Cr5KSe8 (P2/m), transition: Curie by PBE force theorem, Monte Carlo -> T_C (magnetic force theorem) 116 K
Al2FeHf6 (P-62m) by r²SCAN -> magnetic moment per atom 0.0 μB per atom
Cu2Sb-type MnSbZn by r2SCAN+rVV10 -> volume per atom 18 Å³ per atom
AuF6FeK2 (Fm-3m) by r2SCAN with spin-orbit coupling in second variation -> r2SCAN m_orb at the site with the largest local moment -0.011 μB
B6Sr (Pm-3m) by GGA-PBE -> mass density 3.42 g/cm^3, decomposition energy (negative if stable) -229 meV per atom, cohesive energy 6.04 eV per atom, DOS(E_F) 0.02 per eV per atom [measured: density 3.39 g/cm³]
CsCoF4 (P4/mbm) by r2SCAN+U fit to orders -> magnon bandwidth W from a fit to the energies of magnetic configurations 53 meV, Weiss constant from a fit to ordered spin states -419 K, spin-wave velocity v_sw from exchange constants fitted to different magnetic orders 21.6 km s⁻¹, molecular-field Néel point (fit to ordered spin states) 406 K
VP2O7 (Fdd2) by GGA-PBE -> magnetic moment per atom 0.0 μB per atom
BaMgZnAs2 (P42/mmc) by HSE -> calculated E_g^dir 0.89 eV